Simulation summary

Task: estimate the r2SCAN result for the (100) surface plane of Cs$_2$OsO$_2$Cl$_4$ in I4/mmm, no. 139 (t$_{film}$ = 10.8 Å).
Answer: surface energy 0.12 J/m^2

Task: estimate the HSE12s result for the (11$\bar{2}$0) surface plane of NbAuAl in P$\bar{6}$m2, no. 187 (t$_{film}$ = 13.1 Å) (remark: doubtful: it includes the strain energy of another functional's geometry).
Answer: surface energy 1.79 J/m^2

Q: What does r²SCAN+SOC give for the (001) surface plane of BaCuAs in P2$_1$3, no. 198 (t$_{film}$ = 16.5 Å) (remark: doubtful: it includes the strain energy of another functional's geometry)?
A: The surface energy is 0.64 J/m^2.

Q: What does r²SCAN+rVV10 give for the (11$\bar{2}$0) surface plane of InMnVF$_6$ in P312, no. 149 (t$_{film}$ = 11.0 Å) (remark: doubtful: it includes the strain energy of another functional's geometry)?
A: The surface energy is 0.41 J/m^2.

Q: What does r2SCAN give for the (10$\bar{1}$0) surface plane of La$_2$Ir in P$\bar{3}$m1, no. 164 (t$_{film}$ = 10.9 Å)?
A: The surface energy is 0.90 J/m^2.

Q: What does PBEsol+SOC give for the (100) surface plane of D022 VPd$_3$ (t$_{film}$ = 3.8 Å) (remark: not the ground state)?
A: The surface energy is 2.09 J/m^2.

Q: What does PET-OMAD-S+D3(BJ) (machine-learned potential) give for the (100) surface of CsK4H5 in C2/m (11.7 Å film)?
A: The surface energy is 0.46 J/m^2.

Task: estimate the SOGGA result for the (100) surface plane of Ba$_2$AuSe in Pmmn, no. 59 (t$_{film}$ = 9.1 Å) (remark: doubtful: it includes the strain energy of another functional's geometry).
Answer: surface energy 0.56 J/m^2